GGA-PBEsol run on HgBa2Ca2Cu3O8 in P4/mmm, +1.5% biaxial strain in the (100) plane, other dimensions held finished: mean distance to the closest neighbouring atom = 2.111 Å, distance from barium to the closest atom in its first coordination shell = 2.732 Å, longest Ba–neighbour distance in the first coordination sphere = 2.916 Å
GGA-PBEsol run on Ta2W3Ge5Si5 in #8, -1.2% [010] uniaxial strain finished: density of electronic states g(E) within roughly 0.4 eV on either side of the Fermi level = 0.252 states/eV per atom, energy difference ΔE with respect to the unstrained lattice = 2.831 meV/atom, uniaxial tensile stress (negative in compression) = -5.211 GPa